Simulation summary

When KNaHgTe₂ (I4̄m2, No. 119) is calculated with HSE06, the volume is 34 Å³/atom.
We ran r²SCAN on ordered Ca₂MgS₀.₅Se₂.₅ (C2/m, No. 12) and found that its density is 3.692 g/cm³, its mean distance to the nearest neighbour is 2.795 Å, its lattice constant a is 7.087 Å, its lattice constant b is 12.16 Å, its lattice constant c is 7.085 Å and its β of the conventional cell is 110.5 °.
When KBaAs (F4̄3m, No. 216) is calculated with HSE06, the energy of formation is -0.9 eV/atom.
When ordered Ba₀.₅Sr₀.₅O₂ (Cmmm, No. 65) (+1% (100) biaxial strain) is calculated with r²SCAN (remark: doubtful: two programs disagree under PBEsol), the static permittivity is 20.
When Li₂RuBr₆ (R3̄, No. 148) is calculated with rVV10, the net moment is 0.2 μB/atom.
When AgCuAlIn₃ (I2₁2₁2₁, No. 24) is calculated with PBEsol, the volume is 21 Å³/atom.
When Li₂ZnBrCl₃ (Cm, No. 8) is calculated with SG4, the volume is 24 Å³/atom.
We ran HSE06 on V₆Mo (R3̄, No. 148) (+3% (0001) biaxial strain) and found that its volume is 13 Å³/atom.